Formula	Symmetry	Case	Theory	H–Si bond length at the defect (64-site supercell, single k-point) [Å]
diamond cubic elemental silicon	#227	H_i-Se_Si associate, C3v-symmetric defect, net charge 0	RPBE at r2SCAN's lattice	1.542